amorphous multicomponent oxide with In, Ga and Zn cations in a mole ratio of 1:1:2, O atom (neighbours Zn at 1.94 Å (which has 3 O), Zn at 1.96 Å (4 O), Zn at 2.11 Å (4 O), Zn at 2.26 Å (4 O); 2.72 Å from the defect) at an O vacancy (charge 0; the missing O was bonded to 1 In, 1 Ga and 2 Zn; nearest metals Ga at 1.7 Å, Zn at 1.7 Å, In at 1.8 Å, Zn at 2.3 Å and In at 3.4 Å), broadening of 1 eV, energy axis shifted so the ZnO peak matches experiment by r2SCAN with half a core hole (remark: not checked against measurements; a learned potential made the glass) → maximum cross-section σ_max of the 1st of 3 O K-edge absorption peaks 1.19 Mb, σ_abs at O K-edge peak 2 of 3 1.05 Mb, oxygen K-edge X-ray absorption cross section at peak 3 of 3 0.58 Mb
amorphous multicomponent oxide with In, Ga and Zn cations in a mole ratio of 3:1:2, O atom (of a hydroxyl; neighbours Zn at 1.94 Å (which has 4 O), Zn at 2.11 Å (4 O), In at 2.30 Å (6 O); H at 0.975 Å; 0.98 Å from the defect) at interstitial H (charge +1; as a hydroxyl; nearest metals Zn at 2.3 Å, Zn at 2.5 Å, Zn at 2.5 Å, In at 2.6 Å and In at 2.7 Å), broadening of 1 eV, energy axis shifted so the ZnO peak matches experiment by r2SCAN with a full core hole (remark: not checked against measurements; a learned potential made the glass) → maximum cross-section σ_max of the 1st of 3 O K-edge absorption peaks 1.37 Mb, σ_abs at O K-edge peak 2 of 3 1.30 Mb, oxygen K-edge X-ray absorption cross section at peak 3 of 3 1.01 Mb
amorphous InGaZnO4 (cooled at 3 K/ps), O atom (neighbours Ga at 1.84 Å (which has 4 O), Ga at 1.85 Å (5 O), Zn at 2.04 Å (4 O)), defect-free, quenched sample 4, 1 eV broadening, energy scale calibrated to ZnO's measured peak by r2SCAN with half a core hole (remark: not checked against measurements; a learned potential made the glass) → O K-edge peak absorption cross section (single peak) 1.70 Mb
amorphous multicomponent oxide with In, Ga and Zn cations in a mole ratio of 2:1:2, O atom (of a hydroxyl; neighbours Zn at 1.97 Å (which has 5 O), In at 2.25 Å (6 O); H at 0.983 Å; 0.98 Å from the defect) at interstitial H (charge +1; as a hydroxyl; nearest metals Ga at 2.3 Å, Zn at 2.5 Å, In at 2.5 Å, Ga at 2.6 Å and Zn at 2.9 Å), broadening of 1 eV, energy axis shifted so the ZnO peak matches experiment by r2SCAN with half a core hole (remark: not checked against measurements; a learned potential made the glass) → maximum cross-section σ_max of the 1st of 3 O K-edge absorption peaks 0.96 Mb, σ_abs at O K-edge peak 2 of 3 1.41 Mb, oxygen K-edge X-ray absorption cross section at peak 3 of 3 0.57 Mb
Ga2O3 in the amorphous phase, O atom (neighbours Ga at 1.85 Å (which has 4 O), Ga at 1.87 Å (5 O), Ga at 1.90 Å (5 O)), defect-free, melt-quenched sample 4, broadened by 1 eV, energy scale aligned to the experimental peak of ZnO by r2SCAN with a full core hole (remark: not checked against measurements; a learned potential made the glass) → maximum cross-section σ_max of the 1st of 2 O K-edge absorption peaks 1.23 Mb, σ_abs at O K-edge peak 2 of 2 0.81 Mb
amorphous multicomponent oxide with In, Ga and Zn cations in a mole ratio of 4:1:1, O atom (neighbours Zn at 1.94 Å (which has 5 O), In at 2.04 Å (6 O), In at 2.05 Å (5 O); 3.16 Å from the defect) at an O vacancy (charge 0; the missing O was bonded to 3 In and 1 Zn; nearest metals In at 1.9 Å, In at 2.0 Å, In at 2.4 Å, Zn at 2.7 Å and Ga at 3.6 Å), broadening of 1 eV, energy axis shifted so the ZnO peak matches experiment by r2SCAN with a full core hole (remark: not checked against measurements; a learned potential made the glass; it may ionize in a larger cell) → maximum cross-section σ_max of the 1st of 4 O K-edge absorption peaks 0.80 Mb, σ_abs at O K-edge peak 2 of 4 0.75 Mb, oxygen K-edge X-ray absorption cross section at peak 3 of 4 0.65 Mb, photoabsorption cross-section σ at O K-edge peak 4 of 4 0.59 Mb
amorphous multicomponent oxide with In, Ga and Zn cations in a mole ratio of 1:3:2, O atom (neighbours Ga at 1.85 Å (which has 4 O), Ga at 1.86 Å (4 O), In at 2.30 Å (6 O); 2.38 Å from the defect) at an O vacancy (charge 0; the missing O was bonded to 1 In and 3 Ga; nearest metals Ga at 1.4 Å, Ga at 1.5 Å, Ga at 2.4 Å, In at 2.4 Å and Ga at 3.2 Å), broadening of 1 eV, energy axis shifted so the ZnO peak matches experiment by LAK with a full core hole on r2SCAN geometries (remark: not checked against measurements; a learned potential made the glass) → maximum cross-section σ_max of the 1st of 4 O K-edge absorption peaks 1.14 Mb, σ_abs at O K-edge peak 2 of 4 0.98 Mb, oxygen K-edge X-ray absorption cross section at peak 3 of 4 0.67 Mb, photoabsorption cross-section σ at O K-edge peak 4 of 4 0.37 Mb
amorphous multicomponent oxide with In, Ga and Zn cations in a mole ratio of 2:1:1, O atom (neighbours In at 2.08 Å (which has 6 O), In at 2.15 Å (4 O), In at 2.15 Å (5 O), In at 2.57 Å (5 O); 3.49 Å from the defect) at an O vacancy (charge 0; the missing O was bonded to 4 In; nearest metals In at 1.9 Å, In at 2.2 Å, In at 2.6 Å, In at 2.7 Å and Zn at 3.2 Å), broadening of 1 eV, energy axis shifted so the ZnO peak matches experiment by r2SCAN with half a core hole (remark: not checked against measurements; a learned potential made the glass) → maximum cross-section σ_max of the 1st of 2 O K-edge absorption peaks 1.19 Mb, σ_abs at O K-edge peak 2 of 2 0.67 Mb
amorphous In-Ga-Zn oxide (In:Ga:Zn = 1:3:6), O atom (neighbours Ga at 1.83 Å (which has 4 O), Zn at 1.89 Å (4 O), Zn at 1.95 Å (4 O)), defect-free, quenched sample 2, 1 eV broadening, energy scale calibrated to ZnO's measured peak by r2SCAN with half a core hole (remark: not checked against measurements; a learned potential made the glass) → maximum cross-section σ_max of the 1st of 3 O K-edge absorption peaks 0.99 Mb, σ_abs at O K-edge peak 2 of 3 1.22 Mb, oxygen K-edge X-ray absorption cross section at peak 3 of 3 0.53 Mb
amorphous multicomponent oxide with In, Ga and Zn cations in a mole ratio of 5:1:6, O atom (neighbours Zn at 1.87 Å (which has 4 O), Zn at 1.87 Å (4 O), Zn at 1.93 Å (4 O)), defect-free, melt-quenched sample 3, broadened by 1 eV, energy scale aligned to the experimental peak of ZnO by r2SCAN with a full core hole (remark: not checked against measurements; a learned potential made the glass) → maximum cross-section σ_max of the 1st of 3 O K-edge absorption peaks 0.94 Mb, σ_abs at O K-edge peak 2 of 3 0.50 Mb, oxygen K-edge X-ray absorption cross section at peak 3 of 3 0.46 Mb
amorphous indium zinc oxide with an atomic In:Zn ratio of 1:3, O atom (neighbours Zn at 1.94 Å (which has 4 O), Zn at 2.01 Å (4 O), Zn at 2.03 Å (4 O), In at 2.06 Å (5 O)), defect-free, quenched sample 3, rearranged to a lower-energy structure, broadened by 1 eV, energy axis aligned to the experimental ZnO peak by r2SCAN with a full core hole (remark: not checked against measurements; a learned potential made the glass) → maximum cross-section σ_max of the 1st of 4 O K-edge absorption peaks 0.76 Mb, σ_abs at O K-edge peak 2 of 4 0.93 Mb, oxygen K-edge X-ray absorption cross section at peak 3 of 4 0.49 Mb, photoabsorption cross-section σ at O K-edge peak 4 of 4 0.48 Mb
amorphous multicomponent oxide with In, Ga and Zn cations in a mole ratio of 10:1:1, O atom (neighbours Ga at 1.88 Å (which has 4 O), In at 2.05 Å (5 O), Zn at 2.18 Å (5 O), In at 2.22 Å (6 O)), defect-free, melt-quenched sample 4, broadened by 1 eV, energy scale aligned to the experimental peak of ZnO by r2SCAN with half a core hole (remark: not checked against measurements; a learned potential made the glass) → maximum cross-section σ_max of the 1st of 2 O K-edge absorption peaks 0.96 Mb, σ_abs at O K-edge peak 2 of 2 1.12 Mb
amorphous In-Ga-Zn oxide (In:Ga:Zn = 1:1:4), O atom (of a hydroxyl; neighbours Zn at 1.99 Å (which has 4 O), Zn at 2.04 Å (5 O), Zn at 2.14 Å (5 O); H at 0.984 Å; 0.98 Å from the defect) at interstitial H (charge +1; as a hydroxyl; nearest metals Zn at 2.3 Å, Zn at 2.4 Å, Zn at 2.4 Å, Zn at 2.6 Å and Zn at 2.7 Å), 1 eV broadening, energy scale calibrated to ZnO's measured peak by r2SCAN with a full core hole (remark: not checked against measurements; a learned potential made the glass; includes a lasting rearrangement of the glass) → maximum cross-section σ_max of the 1st of 2 O K-edge absorption peaks 1.39 Mb, σ_abs at O K-edge peak 2 of 2 1.39 Mb
amorphous multicomponent oxide with In, Ga and Zn cations in a mole ratio of 5:1:3, O atom (neighbours In at 2.07 Å (which has 5 O), In at 2.09 Å (6 O), In at 2.20 Å (6 O); 3.6 Å from the defect) at an O vacancy (charge 0; the missing O was bonded to 2 In, 1 Ga and 1 Zn; nearest metals In at 1.6 Å, In at 2.0 Å, Zn at 2.5 Å, Ga at 2.8 Å and Zn at 3.6 Å), broadening of 1 eV, energy axis shifted so the ZnO peak matches experiment by LAK with a full core hole on r2SCAN geometries (remark: not checked against measurements; a learned potential made the glass) → maximum cross-section σ_max of the 1st of 3 O K-edge absorption peaks 0.95 Mb, σ_abs at O K-edge peak 2 of 3 0.72 Mb, oxygen K-edge X-ray absorption cross section at peak 3 of 3 0.31 Mb
amorphous multicomponent oxide with In, Ga and Zn cations in a mole ratio of 3:1:1, O atom (neighbours Ga at 1.94 Å (which has 4 O), In at 2.07 Å (4 O), In at 2.19 Å (6 O), In at 2.30 Å (6 O)), defect-free, melt-quenched sample 2, broadened by 1 eV, energy scale aligned to the experimental peak of ZnO by r2SCAN with a full core hole (remark: not checked against measurements; a learned potential made the glass) → maximum cross-section σ_max of the 1st of 2 O K-edge absorption peaks 1.04 Mb, σ_abs at O K-edge peak 2 of 2 0.87 Mb
amorphous multicomponent oxide with In, Ga and Zn cations in a mole ratio of 2:2:1, O atom (of a hydroxyl; neighbours Ga at 1.89 Å (which has 4 O), Zn at 2.15 Å (5 O); H at 0.967 Å; 0.97 Å from the defect) at interstitial H (charge +1; as a hydroxyl; nearest metals Ga at 2.3 Å, Zn at 2.6 Å, Ga at 2.9 Å, In at 3.1 Å and Ga at 3.2 Å), broadening of 1 eV, energy axis shifted so the ZnO peak matches experiment by r2SCAN with a full core hole (remark: not checked against measurements; a learned potential made the glass; includes a lasting rearrangement of the glass) → maximum cross-section σ_max of the 1st of 2 O K-edge absorption peaks 1.47 Mb, σ_abs at O K-edge peak 2 of 2 0.83 Mb
In2O3 in the amorphous phase, O atom (of a hydroxyl; neighbours In at 2.16 Å (which has 5 O), In at 2.33 Å (5 O), In at 2.34 Å (6 O); H at 0.967 Å; 0.97 Å from the defect) at interstitial H (charge +1; as a hydroxyl; nearest metals In at 2.7 Å, In at 2.7 Å, In at 2.7 Å, In at 2.8 Å and In at 2.9 Å), broadening of 1 eV, energy axis shifted so the ZnO peak matches experiment by r2SCAN with half a core hole (remark: not checked against measurements; a learned potential made the glass) → O K-edge peak absorption cross section (single peak) 1.30 Mb
amorphous In-Zn oxide (In:Zn = 1:1), O atom (neighbours Zn at 2.04 Å (which has 5 O), In at 2.06 Å (5 O), In at 2.09 Å (5 O), Zn at 2.10 Å (5 O)), defect-free, quenched sample 4, 1 eV broadening, energy scale calibrated to ZnO's measured peak by r2SCAN with a full core hole (remark: not checked against measurements; a learned potential made the glass) → maximum cross-section σ_max of the 1st of 3 O K-edge absorption peaks 1.10 Mb, σ_abs at O K-edge peak 2 of 3 0.47 Mb, oxygen K-edge X-ray absorption cross section at peak 3 of 3 0.66 Mb